DFT results

Within WC, CsLaCl4 [R-3m] (at 3 GPa) (remark: without LO-TO splitting) is found to have an ω_max(Γ) of 268 cm⁻¹.

F3Li2Na [P2/m, monoclinic] (under biaxial strain of -0.5% in the (010) plane) was studied in GGA-PBEsol, where its volume equals 9.6 Å3/atom.